formula  case  theory  remark  eQV_zz/h (⁵¹V) [MHz]
4H-silicon carbide  silicon-site vanadium adjacent to interstitial hydrogen, 4H polytype, charge 0, spin 1, on the quasi-cubic site of Si, about Cs symmetry, nucleus: V with 1 H at 1.74 Å and 5 C at 1.97 to 2.54 Å, part of the defect and with the most spin  DD-PBE0 on HSE06 geometries  not checked against measurements  -5.37